{"compound": "CCCHCHO* dissociation to CHCHCC* + O* at the (100) surface of rhodium", "method": "harmonic transition-state theory on rev-vdW-DF2", "remark": "this method missed its lab check on barriers", "200 °C forward rate constant, log10(k/s⁻¹)": 0.3, "300 °C forward rate constant, log10(k/s⁻¹)": 2.5, "400 °C forward rate constant, log10(k/s⁻¹)": 4.0, "lg(k_rev/s⁻¹) at 300 °C, site-normalised, unit coverages": 0.4}
{"compound": "surface step NH3* + F* → NH2* + HF* on the (111) face of platinum", "method": "harmonic transition-state theory on RPBE//rev-vdW-DF2", "remark": "a lower minimum lies just before the saddle", "log₁₀(k1/s⁻¹), forward step, per site with θ = 1 for each adsorbed reactant, T = 200 °C": 8.8, "log₁₀(k1/s⁻¹), forward step, per site with θ = 1 for each adsorbed reactant, T = 300 °C": 9.4, "log₁₀(k1/s⁻¹), forward step, per site with θ = 1 for each adsorbed reactant, T = 400 °C": 9.9}
{"compound": "the reaction Ru(Me-amd)2(CO)2* → Ru(Me-amd)2(CO)* + CO* on Ru(0001) precovered with 5.0 O per nm²", "system": "1.59 nm² cell, Me-amd: N,N'-dimethylacetamidinate", "method": "harmonic transition-state theory on RPBE//rev-vdW-DF2", "remark": "may be too fast, as any rise to the separated fragments isn't counted; the reactant is unbound in this method, so this means little", "200 °C forward rate constant, log10(k/s⁻¹)": 8.4, "300 °C forward rate constant, log10(k/s⁻¹)": 9.3, "400 °C forward rate constant, log10(k/s⁻¹)": 9.9}
{"compound": "surface step CHC(O)CCHO* + O* → CC(O)CCHO* + OH* on the (100) face of iridium", "method": "harmonic transition-state theory on RPBE//rev-vdW-DF2", "remark": "a lower minimum lies just before the saddle", "log₁₀(k1/s⁻¹), forward step, per site with θ = 1 for each adsorbed reactant, T = 200 °C": 5.8, "log₁₀(k1/s⁻¹), forward step, per site with θ = 1 for each adsorbed reactant, T = 300 °C": 7.1, "log₁₀(k1/s⁻¹), forward step, per site with θ = 1 for each adsorbed reactant, T = 400 °C": 8.0}
{"compound": "reaction MoCp2Cl2* → MoCp2Cl* + Cl* on Mo(110) precovered with 1.7 (Cp) per nm²", "system": "1.75 nm² cell", "method": "harmonic transition-state theory on r2SCAN+rVV10//rev-vdW-DF2", "remark": "the same calculation in rev-vdW-DF2 missed its lab check on clean surfaces' barriers; an adsorbed state may be short-lived; the path may rise further; only an estimate, as no saddle converged; may be too fast, as any rise to the separated fragments isn't counted; further bonds break past the saddle", "200 °C forward rate constant, log10(k/s⁻¹)": 6.8, "300 °C forward rate constant, log10(k/s⁻¹)": 7.8, "400 °C forward rate constant, log10(k/s⁻¹)": 8.6}
{"compound": "surface reaction Al(CH3)2Cl* → Al(CH3)2* + Cl* on NiAl (110), Al/Ni-terminated, carrying 3.7 Cp per nm² beforehand", "system": "1.64 nm² cell", "method": "harmonic transition-state theory on rev-vdW-DF2", "remark": "this method missed its lab check on clean surfaces' barriers; only an estimate, as no saddle converged; may be too fast, as any rise to the separated fragments isn't counted", "200 °C forward rate constant, log10(k/s⁻¹)": 0.5, "300 °C forward rate constant, log10(k/s⁻¹)": 2.6, "400 °C forward rate constant, log10(k/s⁻¹)": 4.1, "log10(sr) at 300 °C, with sr the reactive sticking coefficient without blocking by the layer": -9.1}
{"compound": "surface step Al(Me-amd)(CH3)* → Al(CH3)* + Me-amd* on the Al/Ru-terminated RuAl(110) surface", "system": "Me-amd: N,N'-dimethylacetamidinate", "method": "harmonic transition-state theory on optB88-vdW//rev-vdW-DF2", "remark": "the same calculation in rev-vdW-DF2 missed its lab check on barriers", "200 °C forward rate constant, log10(k/s⁻¹)": 6.9, "300 °C forward rate constant, log10(k/s⁻¹)": 7.5, "400 °C forward rate constant, log10(k/s⁻¹)": 7.9, "lg(k_rev/s⁻¹) at 300 °C, site-normalised, unit coverages": 8.0}
{"compound": "reaction AlH(Cp)* → Al(Cp)* + H* on Al/Cu-terminated η2-CuAl(001) (axes b < c < a)", "method": "harmonic transition-state theory on optB88-vdW//rev-vdW-DF2", "remark": "the same calculation in rev-vdW-DF2 missed its lab check on barriers", "200 °C forward rate constant, log10(k/s⁻¹)": 8.1, "300 °C forward rate constant, log10(k/s⁻¹)": 9.0, "400 °C forward rate constant, log10(k/s⁻¹)": 9.6, "lg(k_rev/s⁻¹) at 300 °C, site-normalised, unit coverages": 11.2}
{"compound": "reaction [CH3][N]1[Si]2[N]([CH3])[C]12[CH3]* → cyclo[C(CH3)(NCH3)N(CH3)Si]* on Ni/Si-terminated NiSi(010) (axes b < a < c)", "method": "harmonic transition-state theory on RPBE//rev-vdW-DF2", "remark": "further bonds break past the saddle", "200 °C forward rate constant, log10(k/s⁻¹)": 1.4, "300 °C forward rate constant, log10(k/s⁻¹)": 3.0, "400 °C forward rate constant, log10(k/s⁻¹)": 4.1}
{"compound": "the reaction HCl* → Cl* + H* on Si-terminated NbSi2(10-12) precovered with 3.9 SiCl per nm²", "system": "1.53 nm² cell", "method": "harmonic transition-state theory on rev-vdW-DF2", "remark": "this method missed its lab check on clean surfaces' barriers", "200 °C forward rate constant, log10(k/s⁻¹)": 10.0, "300 °C forward rate constant, log10(k/s⁻¹)": 10.3, "400 °C forward rate constant, log10(k/s⁻¹)": 10.5, "lg(k_rev/s⁻¹) at 300 °C, site-normalised, unit coverages": 4.5, "log10(sr) at 300 °C, with sr the reactive sticking coefficient without blocking by the layer": -1.5}
{"compound": "dissociation of adsorbed Al(C2H5)(CH3O) into adsorbed Al(C2H5) and CH3O on the Al-terminated (110) surface of D0₂₃ ZrAl3", "method": "harmonic transition-state theory on rev-vdW-DF2", "remark": "this method missed its lab check on barriers", "200 °C forward rate constant, log10(k/s⁻¹)": 5.8, "300 °C forward rate constant, log10(k/s⁻¹)": 6.9, "400 °C forward rate constant, log10(k/s⁻¹)": 7.6, "lg(k_rev/s⁻¹) at 300 °C, site-normalised, unit coverages": 8.1}
{"compound": "the reaction Ti(CH2)(CH3)Cp2* → Ti(CH3)Cp2* + CH2* on Si-terminated C49-TiSi2(021) (axes a < c < b)", "method": "harmonic transition-state theory on optB88-vdW//rev-vdW-DF2", "remark": "the same calculation in rev-vdW-DF2 missed its lab check on barriers", "200 °C forward rate constant, log10(k/s⁻¹)": 3.9, "300 °C forward rate constant, log10(k/s⁻¹)": 5.4, "400 °C forward rate constant, log10(k/s⁻¹)": 6.4, "lg(k_rev/s⁻¹) at 300 °C, site-normalised, unit coverages": 7.9}
{"compound": "decomposition of SiHCl* into SiCl* and H* over the Mo/Si-terminated (110) facet of MoSi2 in its tetragonal phase", "method": "harmonic transition-state theory on rev-vdW-DF2", "remark": "this method missed its lab check on barriers; no saddle was found on the path", "200 °C forward rate constant, log10(k/s⁻¹)": 13.0, "300 °C forward rate constant, log10(k/s⁻¹)": 13.1, "400 °C forward rate constant, log10(k/s⁻¹)": 13.1, "lg(k_rev/s⁻¹) at 300 °C, site-normalised, unit coverages": 12.6}
{"compound": "hydrogen transfer from adsorbed Ta(CH3)2(NH2)Cl2 to the N-terminated ε-TaN(10-11) surface to form adsorbed Ta(CH3)2(NH)Cl2", "method": "harmonic transition-state theory on RPBE//rev-vdW-DF2", "remark": "a bond is so stretched that an adsorbate may be little more than its pieces; the barrier may be far too high, as the path may not begin at the reactant's lowest pose", "200 °C forward rate constant, log10(k/s⁻¹)": 3.8, "300 °C forward rate constant, log10(k/s⁻¹)": 5.7, "400 °C forward rate constant, log10(k/s⁻¹)": 7.1}